Calculated properties

- Zn2Ti2SnO7 (space group Cmcm): r²SCAN field gradient Vzz (Zn) -0.96 ×10²¹ V/m², field gradient's asymmetry (Zn) 0.84, quadrupole coupling size (Zn) 2.83 MHz, highest NQR line (Zn) 0.767 MHz, field gradient Vzz (Ti) 3.13 ×10²¹ V/m², field gradient's asymmetry (Ti) 0.19
- Mn3PtS8 (space group R-3m): r²SCAN+rVV10 elastic constant (C11) 139 GPa, elastic constant (C12) 33.0 GPa, elastic constant (C13) 13.0 GPa, elastic constant (C33) 36.0 GPa, elastic constant (C44) 7.7 GPa, elastic constant (C14) 1.0 GPa
- HfNb5 (space group Cmmm): r²SCAN width of hyperbolic range 0.00 eV, mean interband ε2 from 800 to 2500 nm 38
- KY2CuBr8 (space group P-1): r²SCAN + SOC valence spin splitting 0.00 meV, valence spin splitting coefficient α 0.00 eV Å, conduction spin splitting 0.00 meV, conduction spin splitting coefficient α 0.00 eV Å
- Zn(NO3)2·2H2O (space group P21/c): r²SCAN+rVV10 bulk over shear modulus 1.71, longitudinal sound speed 4.58 km/s, transverse sound speed 2.62 km/s, mean sound speed 2.91 km/s, Debye temperature 413 K, minimum lattice thermal conductivity 1.2 W/(m K)
- AcAg4Cd2 (space group I4/mmm): r²SCAN interband ε2 (3 eV) 11, interband ε2 (5 eV) 3.9
- Y2Fe9Al8 (space group R-3m): r²SCAN nearest neighbours (Fe–Al) 2.51 Å, nearest neighbours (Fe–Fe) 2.52 Å, nearest neighbours (Y–Al) 3.02 Å
- Mg4MnNb3N8 (space group R-3m): r²SCAN resistivity times mean free path along worst axis 30.9 ×10⁻¹⁶ Ω m², spin polarisation of current -10 %